Computed values

pristine α-Al₂O₃(11̄02), surface Al atom (bonded to 5 O, and to N of the adsorbate; 0.2 Å below the adsorbate-free surface's top heavy atom) beside intact adsorbed pyridine, surface coverage 0.82 nm⁻² by PBEsol ΔSCF on r2SCAN+rVV10 geometries (remark: its calibration, in a metal, may not carry over) => core-level Al 2p3/2 binding energy (from the vacuum level of the adsorbate-free surface, calibrated to one measured line) 78.86 eV